Calculated properties

rev-vdW-DF2 run on one In dopant atom occupying a lattice site in the surface plane of FM Ni(100) finished: vertical position of In above the clean surface's outermost atoms = 0.62 Å, In offset from the lattice site = 0.62 Å, nearest-neighbor In–Ni distance = 2.59 Å, Bader charge on In = 0.41 e, magnetic moment change of the slab = -1.8 μB, largest atomic displacement in the host lattice = 0.05 Å